Calculated properties

double perovskite ScBa2TaO6 (space group Fm-3m), P4/mmm order with 100% unlike pairs by HSE06 hybrid DFT (remark: doubtful: it includes the strain energy of another functional's geometry) → ΔE relative to the Pmm2 configuration -63.70 meV per atom
AlNaPt$_3$ (space group P6/mmm, no. 191) by r2SCAN meta-GGA → unit-cell edge length a 5.463 Å, c lattice constant 6.620 Å, ρ$_{calc}$ 12.33 g/cm^3, mean NN distance 2.603 Å
CSi$_7$ (space group Cm, no. 8), (001)-plane biaxial strain: +1.5%, cell clamped out of plane by GFN1-xTB (tight binding) → ΔE vs. the undeformed cell 5.681 meV per atom, ⟨σ$_∥$⟩ (tension positive) 3.058 GPa
HfMoNbO$_8$V (space group Pmmm, no. 47) by PET-OMat-S (machine-learned potential) → average volume per atom 12.1 Å^3/atom
NTi by DFT (PBE) → ρ$_{calc}$ 5.356 g/cm^3, mean NN distance 2.125 Å, unit-cell edge length a 4.249 Å, average of the 6 shortest interatomic distances from the Ti site 2.125 Å; vs experimental value: density = 5.4 g/cm³ (face-centred cubic, 298 K), a = 4.244 Å
B1 CHf, (001)-plane biaxial strain: +2%, cell clamped out of plane by DFT (PBEsol) → mean NN distance 2.302 Å, shortest C–X distance (X in the first shell) 2.302 Å, longest C–neighbour distance in the first coordination sphere 2.349 Å
D023 ZrAl3 (space group I4/mmm), at 2.5 GPa by DFT (PBEsol) → near-Fermi-level density of states (DOS, window half-width ≈ 0.2 eV) 0.269 states/eV per atom
Al$_2$Bi$_2$Ga$_2$S$_9$ (space group Pbam, no. 55) by MACE-MPA-0 (machine-learned potential) → average volume per atom 23.6 Å^3/atom
O$_3$SiZn (space group R32, no. 155), uniaxial ε_[0001] = +3.6%, ε$_⊥$ = 0 by rigid-ion Morse (force field) → ΔE vs. the undeformed cell 16.42 meV per atom, uniaxial tensile stress (negative in compression) 15.90 GPa
InSb$_6$Sc$_2$Y$_3$ (space group P3m1, no. 156) by r2SCAN meta-GGA → K$_0$ 63 GPa
β-tridymite O$_2$Si (space group P6$_3$/mmc, no. 194), (11-20) biaxial strain, ε = -3% by DFT (PBE) (remark: doubtful) → directionally averaged hole effective mass (harmonic mean) 1.478 mₑ, ΔE vs. the undeformed cell 21.68 meV per atom
Al$_3$RhRu$_5$Ti$_3$ (space group P4mm, no. 99), uniaxial ε_[100] = +4.5%, ε$_⊥$ = 0 by PET-OMat-S (machine-learned potential) → ΔE vs. the undeformed cell 27.25 meV per atom, uniaxial tensile stress (negative in compression) 13.01 GPa